Simulation summary

Compound & Case & Theory & Remark & Share of the conduction band minimum on layer 1 from the bottom [%] & Share of the conduction band minimum on layer 2 from the bottom [%] & Share of the conduction band minimum on layer 3 from the bottom [%] & Share of the conduction band minimum on layer 4 from the bottom [%] \\
\hline
4-layer GaSe with AbbA BccB CbbC AccA stacking & stacking listed bottom to top, anions in uppercase & rev-vdW-DF2 with spin-orbit coupling & not checked against measurements & 21 & 29 & 29 & 21 \\
a 4-layer stack of GaS in AbbA CaaC AbbA BaaB stacking & sites lettered from the bottom, anions in capitals & rev-vdW-DF2 with spin-orbit coupling & not checked against measurements & 20 & 32 & 30 & 18 \\